DFT results

r2SCAN+D3(BJ) gives Sr2Zn3InAl4 (P-4m2) a density of states within about 0.4 eV of the Fermi level of 0.298 states/eV per atom.

HSE06 hybrid DFT predicts that a neutral Rh-on-Zr antisite in ZrRhAs (P31m) (27-atom cell) has a density of states within about 0.4 eV of the Fermi level of 0.383 states/eV per atom.

HSE06 hybrid DFT predicts that Ta2MoPt5 (Cmmm) has a density of states within about 0.4 eV of the Fermi level of 0.451 states/eV per atom and an energy of mixing from Mo3Pt5 and Ta3Pt5 in the Cmmm structure of -139.3 meV/atom.

OFR2 predicts that neutral interstitial palladium in RhPd3Ge4 (Pm) (32-atom cell) has a density of states within about 0.4 eV of the Fermi level of 0.278 states/eV per atom.

DFT (PBEsol) predicts that MnPt4Co4 (I4/mmm) has a density of states within about 0.4 eV of the Fermi level of 1.063 states/eV per atom, a spin polarisation near the Fermi level of -36.43 % and a largest spin moment on one atom of 3.249 μB.

GAM gives a neutral In vacancy in Sc6ZnIn (P4/mmm) (32-atom cell) a density of states within about 0.4 eV of the Fermi level of 1.501 states/eV per atom.

DFT (PBEsol) predicts that cadmium substituting for yttrium (next to 1 Sn and 5 Te) in Y4SnTe4 (C2/m) (8.33% Cd) has a density of states within about 0.4 eV of the Fermi level of 0.219 states/eV per atom.

r2SCAN+D3(BJ) gives Nb2ReWSe8 (Cm) (remark: doubtful: the average over energy may be far from the value at the Fermi level itself, and can even change the other way) a density of states within about 0.4 eV of the Fermi level of 0.331 states/eV per atom.